Calculated properties

We ran r²SCAN+rVV10 on the reaction O-H* + GaCl3 → O-GaCl2* + HCl (first ligand exchange) on α-cristobalite SiO2(101) with a single-silanol density of 4.9 nm⁻² (simulation cell of area 1.63 nm²) and found that its length of the new Ga-O bond in the product is 1.79 Å. We ran ωB97M-V/SMD//B3LYP-D4 on the first transition state in the aqueous cleavage of the Si-C bond of Si(OSiH3)(OH)2-CH3 (a cluster model of a low-k organosilicate) by water (helped by NH3) (3 further explicit waters, etchant at 1 mol/L, associative path; at this point: Si-O forms and H transfer) and found that its Si-C Wiberg bond order (bond to the leaving group) is 0.77, its intrinsic atomic orbital charge on the central Si is 1.77 e, its intrinsic atomic orbital charge on the leaving C is -0.92 e and its Si-O Wiberg bond order (forming bond) is 0.38. When an In atom (bonded to 6 O; 3.95 Å from the defect) at an O vacancy with one H 2.6 Å away (charge -1; as H on metal; the missing O was bonded to 2 In and 1 Ga; the metals nearest to the vacant site are In at 1.4 Å, In at 1.9 Å, Ga at 2.2 Å, In at 3.4 Å and In at 3.4 Å) in amorphous oxide of In and Ga in the atomic ratio 2:1 is calculated with HSE06 on r²SCAN geometries (remark: such values missed their lab check, which had only other elements; a learned potential made the glass; metals trap two of the electrons, and in HSE06 such forms are almost never as stable as charge +1; the sign means little, as η is near 1), the quadrupole coupling C_Q of ¹¹⁵In is 194 MHz. We ran r2SCAN meta-GGA on a defect pair of an oxygen self-interstitial and hafnium at the yttrium position in cubic Y2O3 (Ia-3, cubic) (charge +1, C1 symmetry, local vibrational mode: the only one, mainly a stretch of O-O) (remark: its lab check passed, but had no case like this) and found that its isotope shift of the harmonic wavenumber (¹⁸O in place of ¹⁶O at the defect's O) is -24.0 cm-1 and its isotope shift of the harmonic wavenumber (¹⁸O in place of ¹⁶O at an O 1.48 Å from the defect's O) is -26.7 cm-1. We ran HSE06 hybrid DFT on nickel at the zirconium position in monoclinic ZrO2 (charge -1, spin 1/2, about C1 symmetry, nucleus: O with 3 Zr at 2.10 to 2.21 Å and 1 Ni at 2.17 Å, 2.17 Å from the atom with the most spin) and found that its net p spin on the atom (in its PAW sphere) is 0.046 electrons. We ran LC-ωPBE-D3(BJ)/SMD//B3LYP-D4 on the Si-Si bond rupture of SiH2-Si under attack by water (with help from NH3) in aqueous solution, on an edge of a ten-atom cage of silicon with H caps, as on a (100) face (cluster model) (reactants plus 3 explicit H2O, etchant conc. 1 M, direct non-adduct route) (remark: this method missed its lab check) and found that its Gibbs energy barrier at 25 °C (largest rise from the reactants or any minimum reached first) is 80.4 kJ/mol and its log10 of the Eyring rate per bond in s⁻¹ (25 °C, 1 mol/L of etchant) is -1.3. When chlorine at the Σ13 (31-40)[0001] symmetric tilt boundary of hexagonal close-packed Ru (segregation site: most open Ru, boundary area per solute atom = 0.83 nm²) is calculated with r2SCAN meta-GGA (remark: this method missed its lab check), the segregation energy from a substitutional site in bulk Ru (negative if bound) is -1.68 eV. We ran r²SCAN+rVV10 on a Cl adatom on Mo(100) (remark: not checked against measurements; the slab's magnetism may be an artefact) and found that its adsorption energy from the free atom (negative if bound) is -4.829 eV.